ScBPAs (space group R3m) | GGA-PBEsol | ΔEf -0.19 eV atom⁻¹
GeSi2 (space group Imm2) | GGA-PBE | ΔEf 0.02 eV atom⁻¹
SrTiO3 (space group P4mm) | GGA-PBE | ΔEf -3.16 eV atom⁻¹; vs measured: SrTiO3 (Pm-3m): formation enthalpy = -398.9 kcal/mol
B3NPAs (space group P3m1) | SevenNet-l3i5 (machine-learned potential) | ΔEf -0.08 eV atom⁻¹
orthorhombic CrVO4 | AM05 (remark: not the ground state; doubtful: it includes the strain energy of another functional's geometry) | ΔEf -2.11 eV atom⁻¹
GeAs2STe3 (space group No. 160) | DFT-LDA | ΔEf -0.07 eV atom⁻¹
Sc2O2Se (space group I4/mmm) | RPBE | ΔEf -2.71 eV atom⁻¹
Ru2PtNiSi4 (space group No. 6) | r²SCAN | ΔEf -0.63 eV atom⁻¹
YAu4Al8 (space group I4/mmm) | revTPSS (remark: doubtful: it includes the strain energy of another functional's geometry) | ΔEf -0.33 eV atom⁻¹
TiSi2C3 (space group P3m1) | MACE-MPA-0 (machine-learned potential) | ΔEf -0.14 eV atom⁻¹
Ti3ReS8 (space group No. 25) | GGA-PBE (remark: doubtful: it includes the strain energy of another functional's geometry) | ΔEf -0.98 eV atom⁻¹
NaPb2Se6I (space group No. 225) | SevenNet-0 (machine-learned potential) | ΔEf 0.20 eV atom⁻¹
WReS3Te (space group No. 156) | PBE+D3(BJ) | ΔEf -0.40 eV atom⁻¹
W2Cu (space group No. 225) | GGA-PBEsol | ΔEf 1.12 eV atom⁻¹
TaTi3Si4 (space group No. 47) | GGA-PBEsol | ΔEf -0.54 eV atom⁻¹
ZrSi2O6 (space group C222) | GGA-PBEsol | ΔEf -2.91 eV atom⁻¹